RbK₂IrH₆ [Fm3̄m] / r²SCAN / theoretical largest energy gap near the Fermi level 3.756 eV / theoretical HOMO-LUMO gap 3.756 eV
tetragonal YMnCrSi$_2$ [I-4m2], Fe-on-Mn substitution, 1 in 5 / r²SCAN (remark: doubtful) / substitutional energy 0.39 eV
MnZn11Ga [Cm] / MACE-MPA-0 (machine-learned potential) / ω$_{max}$(Γ) of the simulation cell 213.7 cm-1
Pb3Sn3S2Se4 [P-3m1], Al substituting for Sn (site 1 of 2), 1 in 12 / PBEsol / theoretical HOMO-LUMO gap 0.000 eV
hexagonal Sc$_3$Cu$_4$Si$_2$ [P-62m], neutral Cu-on-Si antisite defect, 27-atom cell, from the pure elements / r²SCAN / formation enthalpy 1.83 eV
hexagonal U$_2$Co$_3$Si [P6$_3$/mmc], (10-10) slab, 8.7 Å film / rVV10 / average DOS within approximately ±0.2 eV of the Fermi level 1.564 states/eV per atom / degree of spin polarisation around E$_F$ 17.29 % / highest spin moment of any atom 1.306 μ_B
cubic BeHg$_3$Te$_4$ [P-43m] / r²SCAN / cell parameter a 6.339 angstrom
trigonal Ti$_8$Ga$_4$CN$_3$ [P-3m1], Al-on-Ga substitution (site 1 of 2), 25% Al / r²SCAN / cell parameter a 3.016 angstrom / unit-cell edge length c 26.71 angstrom / average distance from the dopant site to its 12 nearest neighbors 2.920 angstrom / relative change in mean atomic volume 0.309 %